DFT results

crystal & space group & method & result \\
\hline
MnScP & P$\bar{6}$2m & DFT (r2SCAN) & μ_Sc -0.27 μB; μ_Mn 3.29 μB \\
Mg14GaAl & Amm2 & DFT (r2SCAN) & resistivity × MFP, worst axis 13.3 ×10⁻¹⁶ Ω m² \\